Computed values

Calculations on BiSb3SeTe5 in Pm with HSE06+D3 yield a ΔH_mix relative to Sb4SeTe5 (P2/m) and Bi4SeTe5 (P2/m) of 3.081 meV atom⁻¹.